Task: estimate the DFT-PBEsol result for SnTiMg2O6 (space group R3, #146).
Answer: volume per atom 10.8 Å3/atom

Task: estimate the DFT (LDA) result for Na6CSe (space group P-6m2).
Answer: volume per atom 21.1 Å3/atom